Simulation summary

Formula, Case, Theory, Zero-point energy correction to the reaction energy to the separated products [eV]
"otherwise H-covered Si(001)-2×1, with one C atom in the nearest like top site that isn't bonded to the site", "reaction Cl* + H* → HCl(g) (recombinative desorption) at the two atoms of one dimer (Si-Cl and Si-H), 2.36 nm² cell", r2SCAN+rVV10, -0.08